Q: What does PBEsol give for Si: the Si(001) surface with 2 As, 1 P and 1 H added, structure 6ce82b?
A: The energy from the start is -3.36 eV.

Q: What does PBEsol give for HfO2: polar orthorhombic HfO2 with 1 La, 1 O, 1 Y and 2 H added, and 2 Hf removed, in charge state −2, structure f37d0c?
A: The energy from the start is -0.34 eV.